Calculated properties

MoTa2Si6 [#21]; PBEsol; resistivity at 300 K: 42.2 μΩ cm
Pd2Ni2GeSi [P4mm]; PBEsol; resistivity at 300 K: 11.0 μΩ cm
PdRu2Hf3 [#123]; PBEsol; resistivity at 300 K: 36.5 μΩ cm
Rh7Ru [#225]; r²SCAN; resistivity at 300 K: 7.1 μΩ cm
InZnCu [#216], in the unit cell of PtZnIn; r²SCAN; resistivity at 300 K: 7.3 μΩ cm
Au2ScMg [#194]; PBEsol; resistivity at 300 K: 21.8 μΩ cm
trigonal BaSi2 [P-3m1], -1.5% biaxial strain in the (0001) plane; r²SCAN; resistivity at 300 K: 31.2 μΩ cm
NbO-type WN, -2% biaxial strain parallel to (001); r²SCAN; resistivity at 300 K: 17.2 μΩ cm
CaCuO2 [P4/mmm], -0.8% biaxial strain in the (110) plane; r²SCAN; resistivity at 300 K: 6.1 μΩ cm
Ir2NbTiY [#119]; PBEsol; resistivity at 300 K: 24.0 μΩ cm
TiRuCu2 [P4/mmm]; r²SCAN; resistivity at 300 K: 14.1 μΩ cm
TiW5N6 [#187]; PBEsol; resistivity at 300 K: 63.9 μΩ cm
Sc6Sn2O [Fm-3m]; r²SCAN (remark: doubtful); resistivity at 300 K: 100.2 μΩ cm
AgYGe [#186]; PBEsol (remark: doubtful); resistivity at 300 K: 40.8 μΩ cm
CuCa [#221]; PBEsol (remark: doubtful: two programs disagree under PBEsol); resistivity at 300 K: 12.1 μΩ cm
VHf3N4 [#25]; PBEsol; resistivity at 300 K: 45.1 μΩ cm
WNbSiP [#44]; PBEsol (remark: doubtful); resistivity at 300 K: 21.3 μΩ cm
W2NbZrC2 [#6]; PBEsol; resistivity at 300 K: 26.4 μΩ cm
Rh4YP3 [#123]; r²SCAN; resistivity at 300 K: 28.8 μΩ cm
InTi2 [#194]; PBEsol (remark: doubtful); resistivity at 300 K: 83.2 μΩ cm
TiBC [#194]; PBEsol; resistivity at 300 K: 24.6 μΩ cm
AlZnLa [#12]; r²SCAN; resistivity at 300 K: 68.2 μΩ cm
Sc3S4 [I4/mmm], +1.6% biaxial strain in the (100) plane, other dimensions held; PBEsol; resistivity at 300 K: 26.6 μΩ cm
Pd3Pt [#25]; r²SCAN; resistivity at 300 K: 23.5 μΩ cm